Simulation summary

sulvanite Cu3NbTe4
functional: r²SCAN+rVV10
electron DOS effective mass: 2.3 m_e
effective density of states at the conduction band edge at 300 K: 8.7e+19 per cm³
gap to the next-higher conduction band: 0.40 eV
effective mass (holes): 0.56 m_e
valence band DOS mass: 1.2 m_e
effective density of states at the valence band edge at 300 K: 3.2e+19 per cm³

Na2LiTiCl6 (P1, no. 1)
functional: r²SCAN+U
closest Ti–Cl contact distance: 2.42 Å
closest Li–Cl contact distance: 2.49 Å
closest Na–Cl contact distance: 2.73 Å